Formula  System  Method  Remark  Result
Li in place of Al at the 180° domain wall on (10-10) in wurtzite AlN  the zigzag inversion boundary IDB*, charge -2, one defect per 185 Å² of wall  PBEsol on r²SCAN+rVV10 geometries  not checked against measurements; uncorrected for its images' field, which can attract the wall  defect-to-DW binding energy (positive means attraction) 0.260 eV; magnitude of ΔE between the domains on either side of the wall 0.000 eV
reaction Rh(cod)(Cp)* → Rh(cyclo[CCH2CH2CHCHCH2CH2CH])(Cp)* + H* on Rh(211) precovered with 1.1 (Cp) per nm²  1.78 nm² cell, cod: 1,5-cyclooctadiene  rev-vdW-DF2  this method missed its lab check on clean surfaces' barriers; an adsorbate's ring lies on the surface, and has nearly left its metal  intrinsic activation energy of the surface step, from the adsorbed reactant 0.75 eV
a parallel bilayer of H-WTe2 on GaS in AbbA AbA stacking  sites lettered from the bottom, anions in capitals, strained to a common lattice  rev-vdW-DF2  not checked against measurements; sensitive to the choice of valence shells  energy relative to AbbA BcB stacking 61.42 meV per unit cell; interlayer spacing d (between the facing atomic planes) 3.949 Å
OH-terminated anatase TiO2(001) (4.7 terminal OH nm⁻²)  Ti atom (in C8H25N4Ti; bonded to 4 N, and to O of the surface) of reacted Ti(NMe2)4 (turned into C8H25N4Ti (with H from the slab, on O)), adsorbate coverage of 0.78 per nm²  r²SCAN ΔSCF on r²SCAN+rVV10 geometries  its lab check passed, but had no case like this; the real surface's full reconstruction is left out; its calibration, in a metal, may not carry over; other products may be lower; less sure for a transition metal in a compound  binding energy E_b of the titanium 2p3/2 level with respect to the vacuum level of the surface without adsorbates (calibrated to one measured line) 461.79 eV
FE-phase HfO2 (Pca21) with [La] = 12.5% of cation sites, compensating [V_O] = 3.12% of O sites and the dopants filling consecutive cation c-planes one by one  unstrained Hf28La4O62 supercell  r²SCAN+rVV10  the polar phase is strongly distorted  unit-cell volume per cation site 34.35 Å3; average polar anion displacement relative to the fluorite structure 0.235 Å
reaction Al(C2H5)3* → Al(C2H5)2* + C2H5* on Al/Ir-terminated IrAl(110) precovered with 3.9 C2H5 per nm²  slab area 1.02 × 10⁻¹⁴ cm² per cell  harmonic transition-state theory on r²SCAN+rVV10//rev-vdW-DF2  the same calculation in rev-vdW-DF2 missed its lab check on clean surfaces' barriers; an adsorbed state may be short-lived; it may split as it lands; may be too fast, as any rise to the separated fragments isn't counted  log10 of the rate constant of the forward reaction in s⁻¹ at 200 °C 10.3; log10 of the rate constant of the forward reaction in s⁻¹ at 300 °C 10.6; log10 of the rate constant of the forward reaction in s⁻¹ at 400 °C 10.8
amorphous InZnO_x (In/Zn = 1/1)  random O atom, defects: none  LAK with a full core hole on r²SCAN geometries  such values missed their lab check; a learned potential made the glass  1-sigma spread of the intensity-weighted mean energy of the O K-edge absorption over 56 sites 0.24 eV; centre of gravity of the oxygen K-edge absorption spectrum in the range 528–548 eV (broadened by 1 eV, calibrated to the experimental ZnO peak), mean for the 3 sites with 2 In and 1 Zn nearest neighbours 538.29 eV; centre of gravity of the oxygen K-edge absorption spectrum in the range 528–548 eV (broadened by 1 eV, calibrated to the experimental ZnO peak), mean for the 20 sites with 2 In and 2 Zn nearest neighbours 538.36 eV; centre of gravity of the oxygen K-edge absorption spectrum in the range 528–548 eV (broadened by 1 eV, calibrated to the experimental ZnO peak), mean for the 13 sites with 3 In and 1 Zn nearest neighbours 538.22 eV; E_centroid (O K-edge XAS, 528–548 eV, 1 eV broadening, calibrated to expt. ZnO peak, avg. of the 6 sites bonded to 4 In) 538.06 eV; centre of gravity of the oxygen K-edge absorption spectrum in the range 528–548 eV (broadened by 1 eV, calibrated to the experimental ZnO peak), mean for the 8 sites with 1 In and 3 Zn nearest neighbours 538.36 eV
amorphous InGaZnO4 (cooled at 270 K/ps)  In atom (bonded to 5 O; 2.40 Å from the defect) at interstitial H (charge -1; as a hydroxyl; nearest metals In at 2.4 Å, In at 2.6 Å, Zn at 2.6 Å, Zn at 2.8 Å and Ga at 2.9 Å)  LAK on r²SCAN geometries  such values missed their lab check, which had only other elements; a learned potential made the glass; it may ionize in a larger cell; metals trap two of the electrons, and in HSE06 such forms are almost never as stable as charge +1; includes a lasting rearrangement of the glass  indium-115 quadrupolar coupling C_Q -188 MHz